First-principles data

With mBEEF, we obtain for a neutral In-site vacancy (V_In) (site 1 of 2) in monoclinic ScIn2AlN4 (space group P2/m, No. 10) (32-atom supercell, referenced to the pure elements) (remark: doubtful: it includes the strain energy of another functional's geometry) an E_form of 3.06 eV.
Calculations on the (010) surface of GeSi5 (space group P21/m) (7.7 Å film, hydrogen-capped) with HSE03 yield an electron affinity χ of 3.33 eV.
Calculations on Fe substituting for Rh (next to 2 Cu, 6 Mg and 6 Rh) in Mg5Rh6Cu (space group C2/m) (1 in 12) with HSE03 yield a density of states N(E) averaged over approximately EF ± 0.4 eV of 0.455 states/eV per atom, a near-EF spin polarization of -1.57 %, a net μ_spin per cell of 3.583 μ_B and a largest atomic spin magnetic moment of 3.510 μ_B.
With HSE06, we obtain for Cu substituting for Ni (Cu_Ni) (site 3 of 3) in monoclinic Pt4PdNi3Ge8 (space group Cm, No. 8) (1-in-6 replacement) a density of states N(E) averaged over approximately EF ± 0.4 eV of 0.232 states/eV per atom.
Calculations on Cd substituting for Zn (Cd_Zn) in cubic CuZnAs (space group F-43m, No. 216) (1-in-8 replacement) with LDA yield a density of states N(E) averaged over approximately EF ± 0.4 eV of 0.257 states/eV per atom.
Calculations on trigonal Mg4Rh2Ag3 (space group P-3m1, No. 164) with PBEsol yield a ΔEf of -0.28 eV per atom.
With r2SCAN, we obtain for neutral antisite Ta on the Nb sublattice (Ta_Nb) (site 2 of 6) in monoclinic Ta2Nb6AsP7 (space group Pm, No. 6) (32-atom supercell, referenced to the pure elements) an E_form of 0.18 eV.
Calculations on orthorhombic Ti3TaMo8 (space group Immm, No. 71) with PBEsol+DMFT yield a largest long-lived d-shell local moment in the paramagnetic state of 0.093 μ_B, a max. d-shell μ_inst of 1.754 μ_B and a m*/m_band of 1.103.
Calculations on S substituting for Sb (S_Sb) in monoclinic SbAs3Te6 (space group P2_1/m, No. 11) (1-in-4 replacement) with r²SCAN+D3(BJ) yield a lattice parameter along the a axis of 12.06 Å, a cell parameter along the b axis of 4.062 Å, a lattice parameter c of 13.26 Å, an average bond length at the dopant site (3 nearest neighbors) of 2.642 Å and a relative change in volume per atom of -0.550 %.
With PBEsol, we obtain for B substituting for C (B_C) (next to 3 Mo and 3 Zr) in rhombohedral Zr2TiMoC4 (space group R3m, No. 160) (1-in-16 replacement) a substitution energy E_sub of 0.06 eV.
Calculations on a neutral S-site vacancy (V_S) (site 2 of 2) in rhombohedral KCrS2 (space group R3m, No. 160) (28-atom supercell, referenced to the pure elements) with r²SCAN+rVV10 yield an E_form of 3.90 eV.
With HSE06, we obtain for the (110) surface of PdAsO4 (space group I41md) (9.2 Å film) (remark: doubtful) a calculated band gap of 0.27 eV.
Calculations on BeZnS2 (space group I-42d) with LDA yield a calculated band gap of 3.11 eV.
Calculations on C substituting for O (C_O) in geikielite (MgTiO3) (space group R-3, No. 148) (1-in-24 replacement) with HSE06 yield a substitution energy E_sub of 9.19 eV.
With TM, we obtain for a thin (001)-oriented layer of Cu2Al (~8 Å thick ({0001} of the parent hexagonal lattice), outermost Al replaced by Sn) a density of states N(E) averaged over approximately EF ± 0.2 eV of 0.366 states/eV per atom.
Calculations on a neutral Te interstitial (Te_i) in triclinic V2Pt3Se5Te5 (space group P1, No. 1) (30-atom supercell, referenced to the pure elements) with HSE06+D3(BJ) (remark: doubtful: it includes the strain energy of another functional's geometry) yield an E_form of 1.97 eV.